Computed values

Calculations on a (11-20) surface slab of ScMoC2 (about 8 Å thick (on the ordered crystal's own axes), with Y for the outermost Sc) with HSE (remark: doubtful) yield a WF of 3.06 eV.

With GGA-PBEsol, we obtain for a (100) film of Ti3Ru4Al (about 9 Å thick ({110} on the underlying cubic axes)) a WF of 4.66 eV.

Calculations on a (110) surface slab of Ta2W (about 9 Å thick ({611} on the underlying cubic axes), with Nb for the outermost W) with GGA-PBEsol yield a WF of 3.59 eV.

With HSE, we obtain for MnAl2(010) surface (space group #70) (9.8 Å film) (remark: doubtful) a WF of 4.68 eV.

With r²SCAN, we obtain for a (110) surface slab of PdAu8 (about 12 Å thick ({100} on the underlying cubic axes), with Pt for the outermost Au) a WF of 5.85 eV.

Calculations on the (001) surface of CoNi2Al2 (space group I4/mmm) (14.4 Å film) with DFT-LDA yield a WF of 5.13 eV.

With GGA-PBEsol, we obtain for the (010) surface of Sr2Cu (space group C2/m) (4.3 Å film) a WF of 2.60 eV.

With r²SCAN, we obtain for Sc3GeTe2(010) surface (space group #15) (6.0 Å film) a WF of 3.62 eV.

With GGA-PBEsol, we obtain for the (101) surface of Ga2Sn2Bi (space group I4/mmm) (11.2 Å film) a WF of 4.22 eV.

Calculations on the (100) surface of TiRuAgAl (space group I-4m2) (3.7 Å film) with HSEsol (remark: doubtful) yield a WF of 3.75 eV.

Calculations on CoNiCu2(11-20) surface (space group #166) (6.2 Å film) with HISS (remark: doubtful: the cells may be in different spin or electronic states, so their differences needn't come from the stated change) yield a WF of 4.17 eV.

With r2SCAN+rVV10, we obtain for Y2FeC2(010) surface (space group #12) (10.0 Å film) a WF of 3.55 eV.

Calculations on a (001) surface slab of TiCoGa2 (about 9 Å thick (on the ordered crystal's own axes), with In for the outermost Ga) with r²SCAN yield a WF of 3.93 eV.

Calculations on Ti3TaMo8(001) surface (space group #71) (14.3 Å film) with r2SCAN+SOC yield a WF of 4.12 eV.

With HSE, we obtain for LaAg2Zn(11-20) surface (space group #166) (11.4 Å film) a WF of 3.53 eV.

With DFT-LDA, we obtain for YSc2Al6(10-10) surface (space group #191) (13.4 Å film) a WF of 4.52 eV.

With HSE, we obtain for Pd5Zn2Al(100) surface (space group #139) (6.0 Å film) a WF of 4.51 eV.

Calculations on Co3AgCu2(11-20) surface (space group #156) (3.8 Å film) with r²SCAN yield a WF of 4.30 eV.

Calculations on a (10-10) film of Nb2CoAl3 (about 13 Å thick (on the ordered crystal's own axes), with Ru for the outermost Al) with GGA-PBEsol yield a WF of 4.39 eV.

With r²SCAN, we obtain for PtCu2(11-20) surface (space group #164) (6.7 Å film) a WF of 4.57 eV.

Calculations on a (100) film of IrCu (about 11 Å thick ({111} on the underlying cubic axes)) with HSE yield a WF of 4.99 eV.

Calculations on YbTl3(111) surface (space group #221) (8.2 Å film) with MVS yield a WF of 3.62 eV.

With GGA-PBEsol, we obtain for Ta2NbCo9(0001) surface (space group #166) (6.2 Å film) a WF of 4.95 eV.

With GGA-PBEsol, we obtain for a (110) surface slab of Sr4ZnIn (about 8 Å thick) a WF of 2.86 eV.